Calculated properties

| Formula | Symmetry | Theory | Nearest neighbours (Sc–S) [Å] | Nearest neighbours (Pa–S) [Å] | Nearest neighbours (K–S) [Å] |
|---|---|---|---|---|---|
| K3PaS8Sc3 | R-3m, No. 166 | r2SCAN+rVV10 | 2.61 | 2.71 | 3.16 |